formula  case  functional  remark  calculated electronic band gap (counting any defect levels) [eV]
NaCl-type Al0.67Sc0.33N with 2.08% Mg and 2.08% Hf substitution on the cation sublattice  unstressed, disorder represented by a single Al30Sc16HfMgN48 quasirandom cell  HSE06 on r²SCAN+rVV10 geometries  this method missed its lab check  2.44